r2SCAN-D4//ωB97X-D3(BJ) predicts that the gas-phase reaction of PtCl2(CO)2 with CH3CH(CH3)OH to form Pt(CH3CH(CH3)O)Cl(CO)2 by proton transfer and HCl elimination (remark: the same calculation in ωB97M-V missed its lab check on transition metals' reaction enthalpies) has a ΔH_rxn at 298 K of 64.9 kJ/mol. PBE0-D3(BJ)//ωB97X-D3(BJ) predicts that the gas-phase ligand exchange Cu(Me-amd) + SiH3N(CH3)2 → Cu(N(CH3)2) + SiH3N(C(CH3)(NCH3))(CH3) (Me-amd: N,N'-dimethylacetamidinate) (remark: not checked against measurements) has a ΔH_rxn at 298 K of 67.3 kJ/mol. PBE0-D3(BJ) predicts that the gas-phase reaction Ge(dmamp)2 + NH3 → Ge(NH2)(dmamp) + Hdmamp (dmamp: 1-dimethylamino-2-methyl-2-propoxo) (remark: not checked against measurements) has an enthalpy of reaction at 298 K of 60.1 kJ/mol and an entropy of reaction at 298 K and 1 bar of 59 J/(mol K). ωB97M-V//ωB97X-D3(BJ) predicts that the gas-phase protolysis Mo(CH2CHCH2)Cp(CO)2 + CH3OH → Mo(CH2CHCH2)(CH3O)(CO)2 + CpH (remark: this method missed its lab check on transition metals' reaction enthalpies) has a ΔH_rxn at 298 K of 155.0 kJ/mol, a ΔG of reaction at 100 °C and 1 bar of 141.1 kJ/mol, a ΔG of reaction at 200 °C and 1 bar of 137.9 kJ/mol, a ΔG of reaction at 300 °C and 1 bar of 134.8 kJ/mol and a ΔG of reaction at 400 °C and 1 bar of 131.7 kJ/mol.